Calculated properties

According to a mean-field microkinetic model on optB88-vdW//rev-vdW-DF2 (worse than guessing on published processes), thermal ALD of NiSi on Ni/Si-terminated NiSi(111) from Ni(dmap)2, then SiH2Cl2 (doses: 10 Pa for 2 s then 100 Pa for 10 s, with 5 s purges, dmap: 1-dimethylamino-2-propoxide) (remark: this model missed its lab check; the precursor already loosens a ligand as it lands; the model has no sink for the precursor's carbon, so any that stays limits growth; some by-products' volatility is assumed; saturation is unsure, as dense layers rebuild the surface; no growth of NiSi, with solid C favoured; that may be false, as this functional puts deposition too far uphill; not yet steady) has a net Ni GPC at 200 °C of 0.027 atoms/nm² and a net Si GPC at 200 °C of 0.013 atoms/nm².
According to DFT (r2SCAN), As-site S in the core of the 90° As-core Shockley partial in aluminium arsenide (F-43m, no. 216) (Burgers vector 1/6⟨112⟩, line along ⟨110⟩, glide plane (111), core structure: glide set, with the double-period reconstruction, one defect per 16.1 Å of line) has a dNN(S) at the dislocation core, q = -1 of 2.28 Å, a q_Löwdin(S) at the dislocation core, defect charge q = -1 of -0.33 e, a distance of the lowest-energy site from the dislocation core centre, charge state -1 of 0.7 Å and an excess Voronoi volume, in the undecorated dislocation core, of the lowest-energy site for defect charge -1 of 2.9 %.
According to G0W0@ωB97X-D3(BJ)//ωB97X-D3(BJ), gaseous GeCl3(NSi2H6) (name: trichloro(disilylamino)germane) has an electron binding energy of occupied level 1, numbered downward from the highest with degenerate levels taken together of 10.6 eV, an electron binding energy of occupied level 2, numbered downward from the highest with degenerate levels taken together of 12.1 eV, an electron binding energy of occupied level 3, numbered downward from the highest with degenerate levels taken together of 12.1 eV, an electron binding energy of occupied level 4, numbered downward from the highest with degenerate levels taken together of 12.3 eV, an electron binding energy of occupied level 5, numbered downward from the highest with degenerate levels taken together of 12.6 eV and an electron binding energy of occupied level 6, numbered downward from the highest with degenerate levels taken together of 12.7 eV.
At the DFT (r2SCAN) level, a free-standing 1.75 nm thick (0001) film of TaSi2 (P6222) (8 atomic layers, 300 K, current along [11-20], by projection on atomic spheres) shows a proportion of the total ballistic conductance G_bal on the Ta and Si atoms of plane 7 from the top of 9.0 % and a proportion of the total ballistic conductance G_bal on the Ta and Si atoms of plane 8 from the top of 24.7 %.
According to LAK with a full core hole on r2SCAN geometries, a random O atom in amorphous multicomponent oxide with In, Ga and Zn cations in a mole ratio of 2:2:1 (defects: none) (remark: such values missed their lab check; a learned potential made the glass) has a mean of 64 site-resolved O K-edge NEXAFS onsets (threshold of 0.25 Mb, spectra broadened by 1 eV and calibrated to the experimental peak of ZnO) of 531.94 eV, a minimum O K-edge absorption onset over 64 sites (cross-section threshold 0.25 Mb, 1 eV broadening, calibrated to the measured ZnO peak) of 530.79 eV, a maximum O K-edge absorption onset over 64 sites (cross-section threshold 0.25 Mb, 1 eV broadening, calibrated to the measured ZnO peak) of 533.32 eV, a site-to-site variation in the oxygen K-edge onset (1σ, 64 sites) of 0.45 eV, an O K-edge absorption onset averaged over the 11 sites bonded to 2 In and 1 Ga (0.25 Mb threshold, 1 eV broadening, calibrated to the measured ZnO peak) of 531.68 eV and a mean O K-edge NEXAFS onset of the 5 sites having 2 In, 1 Ga and 1 Zn as bonded neighbours (threshold of 0.25 Mb, spectra broadened by 1 eV and calibrated to the experimental peak of ZnO) of 532.22 eV.
At the rev-vdW-DF2 level, COOH on Si-terminated ZrSi₂(021) (cell axes c < a < b) (remark: this method missed its lab check) shows an energy of formation from H₂O(g), CH₄(g) and H₂(g) of 0.91 eV.
According to RPBE, NbAl3 (I4/mmm) (D022 structure, in compression along [100], other stresses relaxed) has a true compressive stress at 0.8% compression of 1.61 GPa, a true compressive stress at 2% compression of 4.06 GPa, a true compressive stress at 4% compression of 8.21 GPa, a true compressive stress at 6% compression of 12.3 GPa, a true compressive stress at 8% compression of 16.1 GPa and a true compressive stress at 10% compression of 19.3 GPa.
At the r2SCAN ΔSCF on HSE06 geometries level, a Si atom (bonded to 4 O at 1.62 to 1.75 Å; 2.5 Å from the defect's centre; 1.7 Å into the amorphous SiO2 from the Si/SiO2 interface at the channel's lower face) at an O vacancy (charge +2; 1.7 Å into the amorphous SiO2 from the SiO2/Hf0.5Zr0.5O2 interface nearest the channel's lower face) in a stack of Hf₀.₅Zr₀.₅O₂/SiO₂ gate stack on Si(001) (remark: atoms' shifts narrowly missed their lab check; one small model of the interface; a final state kept from drawing electrons into an empty level; the frozen core made Si's shifts 12% too large in test molecules; includes this model's interface dipole; not converged with the cell's size) shows a Si 2p binding energy shift with respect to the average in the interior of defect-free silicon of 5.18 eV.
According to r2SCAN on r2SCAN+rVV10 geometries, a C atom (bonded to 3 H and C; one of 3 alike) of intact adsorbed GaEt3 on pristine W(110) (adsorbed at an areal density of 0.88/nm²) (remark: at best metastable, as a reacted form is lower) has an atoms-in-molecules (AIM) charge on C in the ground state of -0.02 e, a net Bader charge of the core-ionized carbon atom, core-hole charge included of -1.10 e and an adsorbate Bader electron gain in the core-hole state (overstates charge transfer) of 0.50.
At the r2SCAN+rVV10 level, the reaction Ga(C2H5)3(g) → Ga(C2H5)2* + C2H5* (dissociative adsorption) at two bonded surface atoms (bare Ge and bare Ge) on H-covered Ge(110) surface, apart from the reacting sites (1.36 nm² simulation cell) shows a d_Ga-Ge (new bond, final state) of 2.45 Å and a d_C-Ge (new bond, final state) of 2.00 Å.
At the level of a mean-field microkinetic model on optB88-vdW//rev-vdW-DF2 (worse than guessing on published processes), thermal atomic layer deposition of MoSi₂ on the Si-terminated (10-11) surface of hexagonal MoSi₂ using sequential Mo(C₆H₆)₂, Si₂Cl₆ and H₂ pulses (doses: 10 Pa for 2 s then 100 Pa for 10 s then 100 Pa for 10 s, with 5 s purges) (remark: this model missed its lab check; the model has no sink for the precursor's carbon, so any that stays limits growth; some by-products' volatility is assumed; no growth of MoSi2, with solid C favoured; that may be false, as this functional puts deposition too far uphill) shows a net Mo GPC at 400 °C of 0.070 atoms/nm² and a net Si GPC at 400 °C of 0.14 atoms/nm².
At the hybrid DFT (HSE06) level, interstitial H near the interface of amorphous HfO2 on amorphous SiO2 (4.0 Å into the amorphous HfO2 from interface 1, bonded to 1 O at charge +2, bonded to 3 Hf at charge -1) (remark: one site in one model; its depth differs with its charge) shows a total spin moment in charge state -1 of 0.00 μ_B, a closest-neighbor bond length of the H atom, to Hf, charge state -1 of 1.969 Å and an IAO charge of the H atom, charge state -1 of -0.25 e.